Simulation summary

gas-phase abstraction Si(CH3)3(N(CH3)2) + H → Si(CH2)(CH3)2(N(CH3)2) + H2; ωB97X-D3(BJ); interatomic distance for the second product's new H-H bond: 0.76 Å; MBO(H–H) for the new bond in product 2: 1.00
gas-phase abstraction Si(CH3)3(N(CH3)2) + H → Si(CH3)3(N(CH2)(CH3)) + H2; ωB97X-D3(BJ); interatomic distance for the second product's new H-H bond: 0.76 Å; MBO(H–H) for the new bond in product 2: 1.00
gas-phase TS for protolytic formation of SiCl3N(CH3)2 from SiHCl3 and HN(CH3)2 with release of H2, reaction path with 2S+1 = 1; ωB97X-D3(BJ); length of the forming H–H bond: 1.04 Å; Mayer bond order of the forming H-H bond: 0.46
reactant complex of the gas-phase protolysis MoH2Cp2 + HCOOH → MoH(HCOO)Cp2 + H2, singlet state; ωB97X-D3(BJ); H–H distance (bond formed in the reaction): 1.76 Å; Mayer bond index for the H-H bond formed by the reaction: 0.03
gas-phase oxidative addition Ru(cymene) + H2 → RuH2(cymene), cymene: p-cymene; ωB97X-D3(BJ); reacting H–H bond distance in reactant 2: 0.76 Å; MBO(H–H) for the reacting bond in the second reactant: 1.00
gas-phase oxidative-addition intermediate (reactants Ru(CH2CHCHCH2)(CO)2 + H2, product RuH2(CH2CHCHCH2)(CO)2), singlet state, old and new bonds both present; ωB97X-D3(BJ); distance between the two H atoms of the breaking bond: 0.88 Å; H–H Mayer bond order (breaking bond): 0.60; Ru–H bond length (shorter bond formed by the reaction): 1.75 Å; MBO of the shorter Ru–H bond formed by the reaction: 0.35; Ru–H distance for the longer bond formed in the reaction: 1.76 Å; Mayer bond order (MBO) of the longer Ru–H bond made in the reaction: 0.35
gas-phase reaction CH3C(O)OH + SiH(OSiH3)3 → H2 + Si(OSiH3)3(OC(O)(CH3)), second reactant: a molecular model of a hydride; surface modeled: silica; ωB97X-D3(BJ); H-H distance (new bond in the first product): 0.76 Å; H-H Mayer bond order (new bond in the first product): 1.00; d(Si–O) of the new bond in the second product: 1.68 Å; Si–O Mayer bond order in the second product (new bond): 1.11; net charge on the second product's reaction-site silicon from Hirshfeld population analysis: 0.62 e